Simulation summary

Calculations on the reaction iPr-dad* → CH3CH(CH3)NCHCNCH(CH3)CH3* + H* on Co/Si-terminated CoSi2(110) (iPr-dad: 1,4-diisopropyl-1,4-diazabutadiene) with harmonic transition-state theory on optB88-vdW//rev-vdW-DF2 (remark: the same calculation in rev-vdW-DF2 missed its lab check on barriers) yield a log10 of the forward rate constant in s⁻¹ at 200 °C of 9.4, a log10 of the forward rate constant in s⁻¹ at 300 °C of 10.1, a log10 of the forward rate constant in s⁻¹ at 400 °C of 10.7, a log10 of the reverse rate coefficient in s⁻¹ per surface site at 300 °C, for unit coverages of the reacting species of 7.6 and a log₁₀ of the surface reaction probability per collision from the gas phase at 300 °C of 0.0.

With harmonic transition-state theory on optB88-vdW//rev-vdW-DF2, we obtain for the reaction SiH3N(CH3)2* → N(CH3)2* + SiH3* on Ni/Si-terminated NiSi(111) precovered with 3.5 N(CH3)2 per nm² (in-plane cell area 1.16 nm²) (remark: the same calculation in rev-vdW-DF2 missed its lab check on clean surfaces' barriers; an adsorbed state may be short-lived; the barrier may be far too high, as the path may not begin at the reactant's lowest pose; the layer rearranges into a higher form than its reference, and a lower one may exist; getting through the layer probably has a higher barrier; may be too fast, as any rise to the separated fragments isn't counted) a log10 of the forward rate constant in s⁻¹ at 200 °C of -0.6, a log10 of the forward rate constant in s⁻¹ at 300 °C of 1.2 and a log10 of the forward rate constant in s⁻¹ at 400 °C of 2.5.

Calculations on the reaction Al(iPr-amd)(CH3)2* → Al(iPr-amd)(CH3)* + CH3* on Co(0001) (iPr-amd: N,N'-diisopropylacetamidinate) with harmonic transition-state theory on optB88-vdW//rev-vdW-DF2 (remark: the same calculation in rev-vdW-DF2 missed its lab check on barriers; no saddle, as the path falls straight to the products) yield a log10 of the forward rate constant in s⁻¹ at 200 °C of 5.5, a log10 of the forward rate constant in s⁻¹ at 300 °C of 6.1, a log10 of the forward rate constant in s⁻¹ at 400 °C of 6.5, a log10 of the reverse rate coefficient in s⁻¹ per surface site at 300 °C, for unit coverages of the reacting species of 1.8 and a log₁₀ of the surface reaction probability per collision from the gas phase at 300 °C of -1.5.

Calculations on the dissociation of adsorbed AlCl3 into adsorbed AlCl2 and Cl on PF3-precovered Al/Co-terminated CoAl(110) (3.3 PF3/nm²) (in-plane cell area 0.91 nm²) with harmonic transition-state theory on RPBE//rev-vdW-DF2 (remark: may be too fast, as any rise to the separated fragments isn't counted; further bonds break past the saddle) yield a log10 of the forward rate constant in s⁻¹ at 200 °C of 8.4, a log10 of the forward rate constant in s⁻¹ at 300 °C of 9.2, a log10 of the forward rate constant in s⁻¹ at 400 °C of 9.8 and a log₁₀ of the reaction probability per gas-surface collision at 300 °C, without blocking by the layer of -6.0.

With harmonic transition-state theory on r²SCAN+rVV10//rev-vdW-DF2, we obtain for CHOH(a) → HCO(a) + H(a) on RuAl(110)-Al/Ru (remark: the same calculation in rev-vdW-DF2 missed its lab check on barriers; the slab's lower magnetic state isn't used; further bonds break past the saddle) a log10 of the forward rate constant in s⁻¹ at 200 °C of 6.1, a log10 of the forward rate constant in s⁻¹ at 300 °C of 7.3, a log10 of the forward rate constant in s⁻¹ at 400 °C of 8.3 and a log10 of the reverse rate coefficient in s⁻¹ per surface site at 300 °C, for unit coverages of the reacting species of -2.3.

With harmonic transition-state theory on optB88-vdW//rev-vdW-DF2, we obtain for CHCHCCHO* dissociation to CHCHCCO* + H* at the (100) surface of iridium (remark: the same calculation in rev-vdW-DF2 missed its lab check on barriers) a log10 of the forward rate constant in s⁻¹ at 200 °C of 8.0, a log10 of the forward rate constant in s⁻¹ at 300 °C of 9.1, a log10 of the forward rate constant in s⁻¹ at 400 °C of 9.9 and a log10 of the reverse rate coefficient in s⁻¹ per surface site at 300 °C, for unit coverages of the reacting species of 7.8.

With harmonic transition-state theory on r²SCAN+rVV10//rev-vdW-DF2, we obtain for AlHCl2* → AlCl2* + H*, Al/Cu-terminated η2-CuAl(001), axes b < c < a (remark: the same calculation in rev-vdW-DF2 missed its lab check on barriers) a log10 of the forward rate constant in s⁻¹ at 200 °C of 5.7, a log10 of the forward rate constant in s⁻¹ at 300 °C of 7.0, a log10 of the forward rate constant in s⁻¹ at 400 °C of 7.9, a log10 of the reverse rate coefficient in s⁻¹ per surface site at 300 °C, for unit coverages of the reacting species of 9.6 and a log₁₀ of the surface reaction probability per collision from the gas phase at 300 °C of 0.0.

Calculations on the reaction AlH2(Me-amd)* → AlH2* + Me-amd* on Al/Cu-terminated θ-CuAl2(101) (Me-amd: N,N'-dimethylacetamidinate) with harmonic transition-state theory on RPBE//rev-vdW-DF2 yield a log10 of the forward rate constant in s⁻¹ at 200 °C of 10.5, a log10 of the forward rate constant in s⁻¹ at 300 °C of 11.0, a log10 of the forward rate constant in s⁻¹ at 400 °C of 11.4, a log10 of the reverse rate coefficient in s⁻¹ per surface site at 300 °C, for unit coverages of the reacting species of 10.7 and a log₁₀ of the surface reaction probability per collision from the gas phase at 300 °C of -7.2.

Calculations on the reaction N2H4* → NH2NH* + H* on Rh(111) precovered with 1.9 (EtCp) per nm² (1.57 nm² cell) with harmonic transition-state theory on r²SCAN+rVV10//rev-vdW-DF2 (remark: the same calculation in rev-vdW-DF2 missed its lab check on clean surfaces' barriers; the slab's lower magnetic state isn't used) yield a log10 of the forward rate constant in s⁻¹ at 200 °C of 5.5, a log10 of the forward rate constant in s⁻¹ at 300 °C of 6.6, a log10 of the forward rate constant in s⁻¹ at 400 °C of 7.4 and a log10 of the reverse rate coefficient in s⁻¹ per surface site at 300 °C, for unit coverages of the reacting species of 3.2.

With harmonic transition-state theory on RPBE//rev-vdW-DF2, we obtain for MoOCl4* → MoCl4* + O* on Mo(110) already carrying 14.3 × 10¹⁴ Al adatoms/cm² (in-plane cell area 1.12 nm²) (remark: it may split as it lands; the saddle has no imaginary mode on a rigid slab; may be too fast, as any rise to the separated fragments isn't counted) a log10 of the forward rate constant in s⁻¹ at 200 °C of 7.3, a log10 of the forward rate constant in s⁻¹ at 300 °C of 8.2 and a log10 of the forward rate constant in s⁻¹ at 400 °C of 8.9.

Calculations on Al(CH3)3Cl* dissociation to Al(CH3)3* + Cl* at the (110) surface of tungsten with harmonic transition-state theory on RPBE//rev-vdW-DF2 (remark: a bond is so stretched that an adsorbate may be little more than its pieces; only an estimate, as no saddle converged; further bonds break past the saddle) yield a log10 of the forward rate constant in s⁻¹ at 200 °C of 9.9, a log10 of the forward rate constant in s⁻¹ at 300 °C of 10.4 and a log10 of the forward rate constant in s⁻¹ at 400 °C of 10.7.

Calculations on the reaction cyclo[C(CHC)CCHCHCH]* → cyclo[C(CH)CCHCHCH]* + C* on Al-terminated Ni2Al3(10-11) with harmonic transition-state theory on rev-vdW-DF2 (remark: this method missed its lab check on barriers) yield a log10 of the forward rate constant in s⁻¹ at 200 °C of 1.0, a log10 of the forward rate constant in s⁻¹ at 300 °C of 3.1, a log10 of the forward rate constant in s⁻¹ at 400 °C of 4.6 and a log10 of the reverse rate coefficient in s⁻¹ per surface site at 300 °C, for unit coverages of the reacting species of 1.9.

Calculations on the reaction CHNH2* → CNH2* + H* on Pt(111) with harmonic transition-state theory on rev-vdW-DF2 (remark: this method missed its lab check on barriers) yield a log10 of the forward rate constant in s⁻¹ at 200 °C of 7.9, a log10 of the forward rate constant in s⁻¹ at 300 °C of 9.1, a log10 of the forward rate constant in s⁻¹ at 400 °C of 9.9 and a log10 of the reverse rate coefficient in s⁻¹ per surface site at 300 °C, for unit coverages of the reacting species of 2.5.

Calculations on the reaction Ta((CH3)3CN)(HN(CH3)2)(N(CH3)2)2N* → Ta((CH3)3CN)(N(CH3)2)2N* + HN(CH3)2* on N-terminated ε-TaN(10-11) with harmonic transition-state theory on rev-vdW-DF2 (remark: this method missed its lab check on barriers) yield a log10 of the forward rate constant in s⁻¹ at 200 °C of 9.7, a log10 of the forward rate constant in s⁻¹ at 300 °C of 10.4, a log10 of the forward rate constant in s⁻¹ at 400 °C of 10.9 and a log10 of the reverse rate coefficient in s⁻¹ per surface site at 300 °C, for unit coverages of the reacting species of -5.7.

Calculations on the reaction (CH3)2NNH2* → CH3N(CH2)NH2* + H* on Ru(0001) precovered with 5.9 Cl per nm² (1.02 nm² cell) with harmonic transition-state theory on optB88-vdW//rev-vdW-DF2 (remark: the same calculation in rev-vdW-DF2 missed its lab check on clean surfaces' barriers; may be too fast, as any rise to the separated fragments isn't counted) yield a log10 of the forward rate constant in s⁻¹ at 200 °C of 7.2, a log10 of the forward rate constant in s⁻¹ at 300 °C of 8.0 and a log10 of the forward rate constant in s⁻¹ at 400 °C of 8.6.

With harmonic transition-state theory on RPBE//rev-vdW-DF2, we obtain for the reaction Si2H6* → 2 SiH3* on Si-terminated C54-TiSi2(111) precovered with 3.9 (Cp) per nm² (in-plane cell area 1.82 nm²) (remark: the layer has a lower arrangement that the search missed; the reactant is unbound in this method, so this means little) a log10 of the forward rate constant in s⁻¹ at 200 °C of -8.1, a log10 of the forward rate constant in s⁻¹ at 300 °C of -5.0 and a log10 of the forward rate constant in s⁻¹ at 400 °C of -2.7.